DFT results

LaPd$_2$Si$_2$ in No. 139 was studied in r²SCAN, where its color coordinate L* equals 73, its a* equals 4, its CIELAB yellow-blue coordinate b* equals 7 and its C* value in CIELAB color space equals 8.